{"formula": "TiSiC2", "sg": "#160", "case": "+1% strain applied along the [0001] axis", "xc": "PBEsol on HSE06 bands with spin–orbit coupling", "one-third of the trace of the hole mobility tensor at 300 K [cm²/(V s)]": 44.84, "hole mobility along the stress direction at 300 K [cm²/(V s)]": 51.35, "mean hole mobility transverse to the applied stress at 300 K [cm²/(V s)]": 41.58}
{"formula": "hexagonal MgB2", "case": "-1.5% strain applied along the [11-20] axis", "xc": "DFT (PBEsol)", "density of electronic states g(E) within roughly 0.2 eV on either side of the Fermi level [states/eV per atom]": 0.230, "average electron speed at the Fermi level [10⁵ m/s]": 8.486, "energy relative to the unstrained structure [meV per atom]": 2.630, "axial stress under uniaxial loading (tensile positive) [GPa]": -6.194}
{"formula": "Mg2Pd2Zn", "sg": "Immm", "xc": "PET-OMat-S (machine-learned potential)", "bulk modulus K [GPa]": 80}
{"formula": "MgHg2Se2Te", "sg": "#8", "xc": "PET-OMat-S (machine-learned potential)", "remark": "without LO-TO splitting", "top zone-centre optical mode [cm^-1]": 263}